Computed values

With LDA on r2SCAN+rVV10 geometries, we obtain for a polar o-phase (Pca21) Hf₀.₅Zr₀.₅O₂ (111) film with 5 layers of metal ions and vacuum on both sides (polar axis c, Hf and Zr in alternate planes, with 4 H2O taken up on each face and 1 × (H⁺ taken off on the positive face and H⁺ added on the negative face) per 45 Å² cell) (remark: not checked against measurements; some molecules are loosely bound and turn easily; sensitive to the arrangement of H) a vacuum-level shift on going from the negatively to the positively polarised face of 0.63 eV.